First-principles data

Co5Pt (Amm2) / r2SCAN / mean atoms-in-molecules (AIM) basin volume for Co 10.7 Å3 / mean atoms-in-molecules (AIM) basin volume for Pt 16.4 Å3
orthorhombic K₄VP₂S₉ (Pna2₁) / r2SCAN+rVV10 / mean atoms-in-molecules (AIM) basin volume for K 21.6 Å3 / mean atoms-in-molecules (AIM) basin volume for V 9.8 Å3 / mean atoms-in-molecules (AIM) basin volume for P 10.3 Å3 / mean atoms-in-molecules (AIM) basin volume for S 32.7 Å3
cubic strontium mercury fluoride (SrHg₄F₁₂) (Im3̄) / r2SCAN / mean atoms-in-molecules (AIM) basin volume for Sr 16.3 Å3 / mean atoms-in-molecules (AIM) basin volume for Hg 17.8 Å3 / mean atoms-in-molecules (AIM) basin volume for F 15.1 Å3
monoclinic C₈H₁₀Mn₃N₈O₁₀ (P2₁/c) / r2SCAN+rVV10 / mean atoms-in-molecules (AIM) basin volume for Mn 10.5 Å3 / mean atoms-in-molecules (AIM) basin volume for C 6.5 Å3 / mean atoms-in-molecules (AIM) basin volume for O 16.4 Å3 / mean atoms-in-molecules (AIM) basin volume for N 13.6 Å3 / mean atoms-in-molecules (AIM) basin volume for H 2.9 Å3
orthorhombic strontium palladium phosphide (SrPd₅P₃) (Cmcm) / r2SCAN / mean atoms-in-molecules (AIM) basin volume for Sr 18.7 Å3 / mean atoms-in-molecules (AIM) basin volume for Pd 16.9 Å3 / mean atoms-in-molecules (AIM) basin volume for P 16.5 Å3
tetragonal intermetallic La₂Pt₃AuGa₄ (P4̄m2) / r2SCAN / mean atoms-in-molecules (AIM) basin volume for La 21.5 Å3 / mean atoms-in-molecules (AIM) basin volume for Pt 25.1 Å3 / mean atoms-in-molecules (AIM) basin volume for Au 23.0 Å3 / mean atoms-in-molecules (AIM) basin volume for Ga 14.4 Å3
orthorhombic intermetallic YBi₅ (Cmmm) / r2SCAN+rVV10 / mean atoms-in-molecules (AIM) basin volume for Y 17.9 Å3 / mean atoms-in-molecules (AIM) basin volume for Bi 33.0 Å3
monoclinic CsVOCl₄ (C2) / r2SCAN+rVV10 / mean atoms-in-molecules (AIM) basin volume for Cs 35.1 Å3 / mean atoms-in-molecules (AIM) basin volume for V 8.2 Å3 / mean atoms-in-molecules (AIM) basin volume for O 18.4 Å3 / mean atoms-in-molecules (AIM) basin volume for Cl 30.2 Å3
rhombohedral calcium silver fluoride (CaAg₃F₁₂) (R3̄c) / r2SCAN / mean atoms-in-molecules (AIM) basin volume for Ag 16.0 Å3 / mean atoms-in-molecules (AIM) basin volume for Ca 11.8 Å3 / mean atoms-in-molecules (AIM) basin volume for F 15.8 Å3
monoclinic cesium chromium neptunium sulfide (Cs₂CrNp₂S₆) (C2/m) / r2SCAN+rVV10 / mean atoms-in-molecules (AIM) basin volume for Cs 36.8 Å3 / mean atoms-in-molecules (AIM) basin volume for Cr 10.5 Å3 / mean atoms-in-molecules (AIM) basin volume for Np 19.9 Å3 / mean atoms-in-molecules (AIM) basin volume for S 30.5 Å3
tetragonal intermetallic La₂Rh₃CuGa₄ (P4̄m2) / r2SCAN / mean atoms-in-molecules (AIM) basin volume for La 21.5 Å3 / mean atoms-in-molecules (AIM) basin volume for Rh 22.0 Å3 / mean atoms-in-molecules (AIM) basin volume for Cu 15.7 Å3 / mean atoms-in-molecules (AIM) basin volume for Ga 15.7 Å3
orthorhombic intermetallic La₃RhAg₂ (Cmmm) / r2SCAN / mean atoms-in-molecules (AIM) basin volume for La 23.4 Å3 / mean atoms-in-molecules (AIM) basin volume for Rh 27.6 Å3 / mean atoms-in-molecules (AIM) basin volume for Ag 28.6 Å3